Formula, Symmetry, Method, Result
SrCa2MgAg4, R-3m, r²SCAN, wavelength (dip in reflectance) 610 nm; reflectance (dip in reflectance) 71 %
Y8GeAs3Te3, #166, r2SCAN+rVV10, mean interband ε2 from 800 to 2500 nm 10
Li8PtO6, #148, HSE06, computed least direct gap 4.02 eV; computed band gap with spin-orbit coupling 4.01 eV; computed least direct gap with spin-orbit coupling 4.01 eV
MnCo2, #63, r²SCAN, nearest neighbours (Co–Co) 2.38 Å; nearest neighbours (Mn–Co) 2.47 Å